First-principles data

Formula  Symmetry  Case  Functional  Remark  Result
F-terminated amorphous Al2O3 (7.2 F nm⁻²)  -  C atom (bonded to H, 2 C and Mg; C-C 1.42 Å, C-Mg 2.36 Å; one of 5 alike) of intact adsorbed MgCp2, surface coverage 0.90 nm⁻²  r²SCAN ΔSCF on r²SCAN+rVV10 geometries  not checked against measurements; one small patch, and a learned potential made the glass; the surface is metastable, as it has a lower form; partly dissociated, with a bond stretched by over 18%; a bond of the surface opens  core-level C 1s binding-energy shift (relative to C bonded to H, 2 C and Mg in gaseous MgCp2) 0.24 eV; initial-state part of the C 1s shift (relative to C bonded to H, 2 C and Mg in gaseous MgCp2) 0.93 eV; final-state (screening) part of the C 1s shift (relative to C bonded to H, 2 C and Mg in gaseous MgCp2) -0.69 eV
Ti  P63/mmc  free-standing 1.02 nm diameter [10-10] nanowire, 24 atoms per repeat  RPBE on rescaled r²SCAN geometries  -  largest atomic magnetic moment 0.95 μB; lowest atomic magnetic moment (negative if opposed to the largest) -0.95 μB; net sum of the atomic magnetic moments (per 24-atom cell) 0.00 μB
the reaction Ni(cyclo[C(CHCH3)CHCHCHCH])* → Ni* + cyclo[C(CHCH3)CHCHCHCH]* on Ni-terminated δ-Ni2Si(100) (axes b < a < c) precovered with 15.3 Si per nm²  -  1.05 nm² cell  r²SCAN+rVV10//rev-vdW-DF2  the same calculation in rev-vdW-DF2 missed its lab check on clean surfaces' barriers; the saddle has no imaginary mode on a rigid slab; DFT didn't follow the whole path; the saddle is mainly another motion than the bond's breaking  activation barrier from the adsorbed reactant 0.81 eV; reverse activation barrier from the separately adsorbed products 0.71 eV
InAl3As4  P-43m  Hf on Al's site, an ordered alloy  HSE  this method missed its lab check on levels  zero phonon line (hole capture at charge 0) 1.64 eV; relaxation energy (hole capture at charge 0) 0.12 eV; emission peak if radiative (hole capture at charge 0) 1.52 eV; emission width at 300 K (hole capture at charge 0) 0.19 eV
monoclinic ZrO2 (P21/c) with compensating vacancies on 3.12% of the O sites and 12.5 cat.% Al successively filling adjacent cation planes perpendicular to the b axis of the polar phase  -  unstrained Zr28Al4O62 supercell  r²SCAN+rVV10  the monoclinic phase is strongly distorted  mean Bader charge of Al 2.58 e
gallium zinc oxide (amorphous, 2 Ga per 1 Zn)  -  O atom (neighbours Ga at 1.86 Å (which has 4 O), Ga at 1.89 Å (4 O), Ga at 1.95 Å (3 O); 3.18 Å from the defect) at an O vacancy (charge 0; the missing O was bonded to 2 Ga and 1 Zn; nearest metals Zn at 1.6 Å, Ga at 1.7 Å, Ga at 2.4 Å, Ga at 3.1 Å and Ga at 3.2 Å), broadening = 1 eV, energy calibrated to expt. ZnO peak  r²SCAN with a full core hole  not checked against measurements; a learned potential made the glass  peak cross-section of the O K-edge absorption (1st of 2 peaks) 1.23 Mb; peak cross-section of the O K-edge absorption (2nd of 2 peaks) 0.35 Mb
Al(CH3)2Cl adsorbed on Al/Sc-terminated Al3Sc(111) precovered with 10.3 Sc per nm²  -  1.16 nm² cell  r²SCAN+rVV10//rev-vdW-DF2  the same calculation in rev-vdW-DF2 missed its lab check on clean surfaces; the surface itself rearranges; may include the slab's own magnetism; the program warned about an electronic state; an adsorbed state may be short-lived; it may split as it lands  adsorption energy (negative if bound) -3.26 eV
gallium zinc oxide (amorphous, 5 Ga per 1 Zn)  -  Ga atom (bonded to 4 O; 3.02 Å from the defect) at interstitial H (charge +1; as a hydroxyl; nearest metals Ga at 2.3 Å, Zn at 2.4 Å, Zn at 2.8 Å, Ga at 3.0 Å and Ga at 3.3 Å)  LAK on r²SCAN geometries  such values missed their lab check; a learned potential made the glass  quadrupole coupling C_Q of ⁷¹Ga 24.7 MHz
monoclinic ZrO2  P21/c  Cl on O's site next to F on O's site, charge -1, spin 1/2, on the O site with 3 Zr at a mean 2.09 Å and the O site with 3 Zr at a mean 2.09 Å, about C1 symmetry, nucleus: Zr with 5 O at 2.11 to 2.27 Å, 1 F at 2.35 Å and 1 Cl at 2.41 Å, 4.52 Å from the atom with the most spin  DD-PBE0 on HSE06 geometries  not checked against measurements; this charge is never the stable one  quadrupole coupling eQVzz/h of ⁹¹Zr -42.3 MHz
a free-standing (100) film of 6 cation layers cut from cubic (Fm-3m) HfO2  -  with 1 H2O taken up on each face per 25 Å² cell  PBEsol on r²SCAN+rVV10 geometries  not checked against measurements; the film left that phase as it relaxed, and what it became depends on the search; sensitive to the arrangement of H  magnitude of the difference between its faces' vacuum levels 0.00 eV
splitting of Si(CH3)(OH)2–OSiH3 (a cluster mimicking low-k organosilica) at the Si–O bond by H3PO4 under aqueous conditions  -  with 6 extra explicit water molecules and 1 M etchant, via an associative route  ωB97M-V/SMD//B3LYP-D4  this method missed its lab check; a structure keeps a stray imaginary mode  Gibbs energy of the intermediate relative to the separated reactants (adduct, 25 °C) 65.2 kJ/mol
amorphous Ga-Zn oxide (Ga:Zn = 1:2)  -  Zn atom (bonded to 4 O; 3.91 Å from the defect) at interstitial H (charge +1; as a hydroxyl; nearest metals Ga at 2.4 Å, Zn at 2.4 Å, Zn at 2.5 Å, Zn at 2.9 Å and Zn at 3.0 Å)  r²SCAN  not checked against measurements; a learned potential made the glass; includes a lasting rearrangement of the glass; without the cell's charged background, about 0.2 eV higher per unit of positive charge; with the core hole its sign may differ  initial-state Zn 1s binding-energy shift (relative to its element's mean in the defect-free film) 0.37 eV; initial-state Zn 1s binding-energy shift (relative to the same atom without the defect) -0.19 eV
HfSi2  No. 63  C49, cell axes c < a < b, shear loading in the (010)[001] system with the other stress components held at zero  r²SCAN  -  strain energy (at 19.2% shear strain) 186.8 meV/atom; strain energy (at 21% shear strain) 213.4 meV/atom
Sc/P co-substituted HfO2 (monoclinic, P21/c) with cation fractions of 9.38% and 9.38%, respectively  -  no applied stress, one SQS realization with cell contents Hf26Sc3P3O64  GGA-PBEsol  not checked against measurements  energy relative to the polar Pca21 phase -54.7 meV per formula unit
gaseous SbCl3(NMe3)  -  name: trichloro(trimethylamine)antimony  ωB97M-V//ωB97X-D3(BJ)  -  change in the cation's energy on relaxing from the neutral's geometry (the cation is in loosely held pieces) -1.25 eV
zinc-blende BN  -  C_B-C_B, charge -1, spin 1/2, about C1 symmetry, nucleus: B with 4 N at 1.47 to 1.58 Å, 2.86 Å from the atom with the most spin  DD-PBE0 on HSE06 geometries  this charge is never the stable one  isotropic ¹¹B hyperfine coupling a -8.71 MHz; axial ¹¹B hyperfine coupling b (A∥ = a + 2b) 1.57 MHz; quadrupole coupling eQVzz/h of ¹¹B -0.88 MHz; net spin on the atom (in its Voronoi cell) 0.007 electrons
water attack that cleaves the Ge–N bond of the oxidized germanium nitride surface model GeF3-NH2 in an aqueous medium  -  associative route in pure H₂O, 3 explicit waters in addition to the reactants  DLPNO-CCSD(T)/CBS//B3LYP-D4 plus ωB97M-V/SMD solvation  this method missed its lab check; no saddle was found, so a constrained structure stands in for it  Gibbs energy of the first transition state relative to the separated reactants (Ge-O forms, 25 °C) 29.7 kJ/mol
the reactant complex of the gas-phase ligand exchange RuHF4 + BH3 → RuH2F3 + BH2F  -  quartet  ωB97X-D3(BJ)  -  Ru-F distance (bond that the reaction breaks) 2.22 Å; Ru-F Mayer bond order (bond that the reaction breaks) 0.18; B-H distance (bond that the reaction breaks) 1.28 Å; B-H Mayer bond order (bond that the reaction breaks) 0.67; Ru-H distance (bond that the reaction forms) 3.38 Å; Ru-H Mayer bond order (bond that the reaction forms) 0.00
gas-phase ligand exchange between Si(OCH3)4 and GeH4 to form SiH(OCH3)3 and GeH3OCH3  -  -  PBE0-D3(BJ)//ωB97X-D3(BJ)  not checked against measurements  activation enthalpy at 298 K (from separated reactants, singlet path) 145.0 kJ/mol
zinc-blende GaAs  -  v_As-C_As, N↑ − N↓ equivalent to 0 μB at q = +2 and 1 μB at q = +1  HSE06 + one-dimensional multiphonon theory  one charge is never the lowest (negative U); such values missed their lab check badly, and real capture can be far faster  direct multiphonon capture cross-section at 300 K (hole capture at charge +1) 2.5e-16 cm²; direct multiphonon capture cross-section at 150 K (hole capture at charge +1) 2e-16 cm²; direct multiphonon capture cross-section at 450 K (hole capture at charge +1) 2.5e-16 cm²; direct multiphonon capture coefficient at 300 K (hole capture at charge +1) 3.8e-09 cm³/s; activation energy of the capture cross-section near 300 K (hole capture at charge +1) 0.00 eV
rutile GeO2  P42/mnm  vanadium (V, which isn't a vacancy) on Ge's site, charge +1, atom: Ge with 6 O at 1.86 to 1.92 Å, 2.9 Å from the defect  PBEsol ΔSCF on r²SCAN geometries  such values missed their lab check; less sure, as charge may have moved towards the hole  core-level Ge 2p binding-energy shift (relative to the perfect crystal) 0.38 eV
In on P's site near the interface of pseudomorphic In0.5Ga0.5As on InP(001)  -  2.1 Å into the InP from interface 1, at a site bonded to 4 In  HSE  one site in one model  net spin moment (charge state -1) 1 μB; length of the In atom's shortest bond, to In (charge state -1) 2.666 Å; intrinsic atomic orbital (IAO) charge of the In atom (charge state -1) -0.31 e; largest Hirshfeld spin of one atom, on In (charge state -1) 0.25 μB
added La atom in a-Zr2Al2O7  -  charge q = +3, average of all cells  HSE06 on r²SCAN geometries  not checked against measurements; a learned potential made the glass; a lower path may be missing  barrier to migrate 10 Å from its lowest site 5.91 eV
InAlP2 (P-4m2) with C on 6.25% of the Al sites (6.8×10²⁰ cm⁻³)  -  ordered alloy, periodic array of neutral dopants, at the undoped r2SCAN lattice, site symmetry m, no spin-orbit coupling  LAK on r²SCAN geometries  not checked against measurements; another form is close in energy, and other methods may prefer it  calculated mean energy of the second-lowest minority-spin impurity band in the gap (above the valence band edge) 2.17 eV; calculated bottom of the second-lowest minority-spin impurity band in the gap (above the valence band edge) 1.97 eV; calculated top of the second-lowest minority-spin impurity band in the gap (above the valence band edge) 2.31 eV; filling of the second-lowest minority-spin impurity band in the gap 0.0 %; share on C of the second-lowest minority-spin impurity band in the gap 14 %; share on C's neighbors of the second-lowest minority-spin impurity band in the gap 26 %
gaseous Si(OMe)(OEt)  -  name: ethoxo(methoxo)silicon  binary-encounter-Bethe (BEB) theory on G0W0 levels//ωB97X-D3(BJ)  not checked against measurements  total electron-impact ionization cross section at 70 eV 15.4 Å²; total electron-impact ionization cross section at 100 eV 15.1 Å²; total electron-impact ionization cross section at 200 eV 12.2 Å²; total electron-impact ionization cross section at 500 eV 7.21 Å²; total electron-impact ionization cross section at 1000 eV 4.38 Å²
initially bare monoclinic WO3(001), after replacing 1.8 O per nm² by 2 Br each  -  1.08 nm² cell  r²SCAN+rVV10  -  highest occupied level of the slab's upper half (relative to vacuum) -7.44 eV; lowest unoccupied level of the slab's upper half (relative to vacuum) -6.49 eV
atomic N adsorbed on bare 4H-SiC(11-20)  -  coverage of 0.93 nm⁻²  r²SCAN+rVV10  a bond of the surface opens  net Bader charge on the adsorbate -1.98 e; vacuum level shift on adsorption 0.08 eV; magnitude of the adsorbate's Hirshfeld spin moment 0.17 μB
bare Cu(100) surface  -  surface Cu atom (bonded to 9 Cu, and to N of the adsorbate; 0.3 Å above the adsorbate-free surface's top heavy atom; one of 2 alike) beside intact adsorbed HfCp(NMe2)3, surface coverage 0.99 nm⁻²  r²SCAN+rVV10  -  shortest bond length Cu-Cu 2.49 Å; longest bond length Cu-Cu 3.23 Å; bond length Cu-N (to the adsorbate) 2.14 Å
polar Pca2₁ phase of ZrO2 with 9.38 cat.% Sc and 9.38 cat.% V  -  unstressed, one Zr26Sc3V3O64 SQS, uniform polarization inversion, SA-type oxygen displacement across the cation planes, Pbcm structure on the path  GGA-PBEsol  the same calculation in r2SCAN+rVV10 missed its lab check; real films switch at far lower fields  intrinsic coercive field from the path's steepest slope (forward) 12.8 MV/cm; intrinsic coercive field from the path's steepest slope (backward) 9.0 MV/cm
gaseous BBr3(NCMe)  -  name: (acetonitrile)tribromoboron  binary-encounter-Bethe (BEB) theory on G0W0 levels//ωB97X-D3(BJ)  not checked against measurements  electron energy at the peak of the ionization cross section 63 eV
zircon (ZrSiO4)  -  H_i-Y_Zr, charge -1, spin 1/2, about C1 symmetry, nucleus: O with 1 Si at 1.61 Å and 2 Zr at 2.16 to 2.20 Å, 2.16 Å from the atom with the most spin  r²SCAN on HSE06 geometries  this charge is never the stable one; in a test radical the isotropic part was over 25% off the all-electron value  isotropic ¹⁷O hyperfine coupling a 1.55 MHz; axial ¹⁷O hyperfine coupling b (A∥ = a + 2b) -1.43 MHz
β-Si3N4  -  P_Si-P_Si, spin magnetic moments of 1 and 0 μB in charge states +1 and 0, respectively, metastable in charge state 0  DD-r²SCAN + one-dimensional multiphonon theory with HSE06 coupling  one charge is never the lowest (negative U); other routes probably dominate; depends on where the coupling is taken; such values missed their lab check badly, and real capture can be far faster  direct multiphonon capture cross-section at 300 K (electron capture at charge +1) 9.8e-19 cm²